Crystal & Space group & System & Theory & Energy of formation [eV/atom] & experimental value \\
\hline
rubidium tantalum antimonide RbTaSb$_{2}$ & C2/c & - & r2SCAN & -0.05 & - \\
barium silver carbide Ba$_{5}$Ag$_{6}$C$_{32}$ & P$\bar{3}$1m & - & r²SCAN+rVV10 & -0.09 & - \\
hexagonal Gd$_{2}$O$_{3}$ & P$\bar{3}$m1 & - & r2SCAN & -3.69 & Gd2O3 (Ia-3): formation enthalpy -1819.6 kJ/mol (298.15 K) \\
CuGaCl4 & I-4 & - & r2SCAN & -1.10 & - \\
As5 Cd6 Cl5 Si2 & C2 & - & r2SCAN & -0.67 & - \\
C1 Mo2 S2 & Cmcm & - & r2SCAN & -0.17 & - \\
Cl1 Sb1 Se1 & P$\bar{3}$ & no spin & r²SCAN+D4 & -0.60 & - \\
Gd1 K1 O48 V16 Zn6 & P1 & - & r2SCAN & -2.41 & - \\